Calculated properties

PbSn2PoTe2 (space group I4/mmm), start: HSE06, carriers: electrons by G0W0 from HSE06, with spin-orbit coupling where it matters, averaged at 300 K, over all directions -> average electron effective mass me* from G0W0 0.17 m_0
CaMn4O5 (space group R-3m) by r²SCAN+U -> K0 151 GPa
Th4C3 (space group Pm-3m), no spin by DFT (r2SCAN) -> cell volume per atom 21.6 Å³/atom
Bi2Ti2O7 (space group Fd-3m) by DD-r²SCANH with spin-orbit coupling -> calculated bandgap energy 3.54 eV [expt.: band gap = 3.0 eV]
LiSc2O3 (space group Immm) by DFT (r2SCAN) -> K0 160 GPa
ZrW2N4 (space group Pnnm) by DFT (r2SCAN) -> shear modulus 181 GPa, Young's modulus E 444 GPa
Ca4Gd4Ti4Ta3NbO28 (space group P2/m), (101) surface by DFT (r2SCAN) (remark: may be polar) -> specific surface energy 1.43 J m-2
NaCaMgAlS4 (space group Pc) by DFT (r2SCAN) -> calculated bandgap energy 4.07 eV
ordered Sn0.5Ge0.5S (space group R3m), temperature: 900, bands: hse06, carriers: holes, doping: 19 by phonons at Γ and the response to a field (r²SCAN) -> DC dielectric constant specified in the AMSET settings 10.5, effective PO phonon energy ħω_PO 35 meV
ScSbSe3 (space group R3m) by r²SCAN+rVV10 -> shear modulus 23 GPa, Young's modulus E 58 GPa
CaHfGe2S6 (space group R3) by hybrid DFT (HSE06) -> calculated bandgap energy 2.32 eV
Sr2AuGe3 (space group P6/mmm) by DFT (r2SCAN) -> shear modulus 38 GPa, Young's modulus E 93 GPa
Sc4Ru2ZnAl(113) (space group P4/mmm) by DFT (r2SCAN) -> E_vac − EF 3.59 eV
Ag3Cu8AuO6 (space group C2/m) by r²SCAN+U -> shear modulus 8 GPa, Young's modulus E 24 GPa
Nb2Ge (space group Fddd) by DFT (r2SCAN) -> bulk resistivity at room temperature 84.8 micro-ohm cm
LiMoO2 (space group R-3m) by r²SCAN+U -> formation energy -2.06 eV atom⁻¹
TiSn3Ge4O16 (space group P2) by hybrid DFT (HSE06) -> calculated bandgap energy 4.09 eV
NOF (space group Pnma) by r²SCAN+rVV10 -> cell volume per atom 13.0 Å³/atom
Ge2Te3 (space group R-3) by hybrid DFT (HSE06) -> calculated bandgap energy 1.27 eV
As3Se2 (space group R-3m) by DFT (r2SCAN) -> r.m.s. velocity on the Fermi surface 6.85 10⁵ m/s, plasma frequency ωp along a 5.24 eV, ωp,b 5.24 eV, ħω_p,c 4.41 eV
ordered Hg0.5Zn0.5O (space group I-4m2) by DFT (r2SCAN) -> electronic contribution to the dielectric constant from r2SCAN 4.88
Cs2RbBaBi4O12 (space group P4/mmm) by r²SCAN+rVV10 -> shear modulus 83 GPa, Young's modulus E 201 GPa
Hf2InC MAX phase (space group P6_3/mmc) by DFT (r2SCAN) -> formation energy -0.82 eV atom⁻¹
MgGaAsS (space group R3m) by hybrid DFT (HSE06) -> smallest HSE06 direct gap between the first and second conduction bands near the band edge (up to 5 eV) 1.20 eV